First-principles data

1. tetragonal scheelite bismuth vanadate in I4_1/a, No. 88, geometry optimized with r2SCAN: r²SCANh calculated band gap 3.12 eV